First-principles data

rMS-RPBEl run on Cu2Al2STe3 [C2] (remark: doubtful: it includes the strain energy of another functional's geometry) finished: formation energy = -0.41 eV/atom
r2SCAN+SOC run on Y4PtGa3 [P1], Ga(Y)^{×} defect (next to 3 Ga and 4 Pt), 32-atom cell, from the pure elements (remark: doubtful: it includes the strain energy of another functional's geometry) finished: E_form = 1.90 eV
HSE06 run on Mg2C(111) surface [Fm-3m], 18.8 Å film finished: calculated electronic band gap = 1.51 eV
PBEsol run on IrPTe [Pca21], S substituting for P, 1 in 8 finished: calculated width of the largest electronic gap close to EF = 0.355 eV, calculated energy gap between occupied and unoccupied states = 0.000 eV
PBEsol run on KBa3Ru2O9 [P-3m1], C(O) defect (5-fold site), 1 in 18 (remark: not the ground state) finished: average DOS within approximately ±0.4 eV of the Fermi level = 0.400 states/eV per atom, spin polarisation near the Fermi level = 39.98 %, net spin magnetic moment per cell = 6.085 μB, maximum local spin moment = 1.170 μB
r2SCAN run on MgSc2Hf(110) surface [P4/mmm], 6.8 Å film finished: γ_surf = 1.34 J/m^2
r2SCAN+D3(BJ) run on NbW2MoSe8 [Cm], V(W)^{×} defect (site 1 of 2), 24-atom cell finished: average DOS within approximately ±0.4 eV of the Fermi level = 0.145 states/eV per atom
MACE-MPA-0 (machine-learned potential) run on Fe5Pt3Pd2(101) surface [P4/mmm], 10.6 Å film finished: γ_surf = 1.94 J/m^2
r2SCAN run on Pt2Ni5Ga2(110) surface [C2/m], 13.5 Å film finished: average DOS within approximately ±0.2 eV of the Fermi level = 1.205 states/eV per atom
SOGGA run on UO2F2 [R-3m], free-standing 2D crystal, 2 layers finished: directionally averaged hole effective mass (harmonic mean) = 4.538 mₑ
LDA run on CrCo2Zn2 [I4/mmm] finished: average DOS within approximately ±0.4 eV of the Fermi level = 0.756 states/eV per atom
HSE06+D3(BJ) run on WReS2Te2 [Cm] finished: average DOS within approximately ±0.4 eV of the Fermi level = 0.113 states/eV per atom
PBEsol+DMFT run on La5NiTe2 [Pbam] finished: calculated electronic band gap = 0.00 eV
PBEsol+D3 run on purple gold (AuAl2), (311) slab, 9.1 Å film (remark: doubtful: it includes the strain energy of another functional's geometry) finished: γ_surf = 1.94 J/m^2
r2SCAN run on ZrNbTa2SiGe [Imm2] finished: cell volume per atom = 17.6 Å³ per atom
PBEsol run on EuI2(100) surface [Pnma], 12.1 Å film finished: E_vac − E_VBM = 3.83 eV
r2SCAN run on TaMo11Ir4 [P1], far pair finished: average DOS within approximately ±0.4 eV of the Fermi level = 0.973 states/eV per atom, pair interaction energy (negative = attractive) = 0.022 eV
LAK run on Pb8Se3Te2S3 [P2/m] finished: cell volume per atom = 32.0 Å³ per atom
r2SCAN run on Pd3Ag8(001) surface [C2/m], 9.8 Å film finished: work function Φ = 4.35 eV
SevenNet-0 (machine-learned potential) run on Au2Cu2Sn3Bi [P3m1], Cu(Au)^{×} defect (next to 3 Bi, 2 Cu and 3 Sn), 32-atom cell, from the pure elements finished: E_form = 0.36 eV
TASK run on HfSnPtS6 [P3m1], Pb substituting for Sn, 1 in 4 finished: calculated width of the largest electronic gap close to EF = 0.488 eV, calculated energy gap between occupied and unoccupied states = 0.488 eV
HSE06 run on In4Ga3Sb7 [R3], Se substituting for Sb (site 2 of 3), 1 in 14 (remark: doubtful) finished: ΔE_sub = 0.24 eV
PBEsol run on Ni2In3 [P-3m1], Fe(In) defect (11-fold site), 1 in 18 (remark: doubtful) finished: net spin magnetic moment per cell = 3.228 μB
HSE06 run on BaSrIr2Rh4In8 [P2/m] finished: formation energy = -0.46 eV/atom
LDA run on CaNiN [P42/mmc], B(N) defect, 1 in 8 finished: average DOS within approximately ±0.4 eV of the Fermi level = 0.436 states/eV per atom
rVV10 run on NbSnPt2S8 [C2/m], Sn(i)^{×} defect, 24-atom cell (remark: doubtful: the average over energy may be far from the value at the Fermi level itself, and can even change the other way) finished: average DOS within approximately ±0.4 eV of the Fermi level = 0.297 states/eV per atom
LDA run on FeB4 [Pnnm], C substituting for B (6-fold site), 1 in 32 finished: average DOS within approximately ±0.4 eV of the Fermi level = 0.312 states/eV per atom
LDA run on VSbO5 [C2/c] finished: calculated width of the largest electronic gap close to EF = 1.877 eV, calculated energy gap between occupied and unoccupied states = 1.877 eV
AM05 run on perovskite LaYO3, H(O) defect (4-fold site), 1 in 24 (remark: doubtful: it includes the strain energy of another functional's geometry) finished: ΔE_sub = 6.02 eV
r2SCAN+D3(BJ)-ATM run on Sc3Rh4Zn [R-3m], Hf(Sc) defect (14-fold site), 1 in 12 finished: average DOS within approximately ±0.4 eV of the Fermi level = 0.281 states/eV per atom
r2SCAN run on TlCdInBr6, (11-20) surface slab, about 10 Å thick finished: E_vac − E_VBM = 7.28 eV
HSE06 run on CsLiSeO4(110) surface [F-43m], 8.6 Å film finished: E_vac − E_CBM = 2.15 eV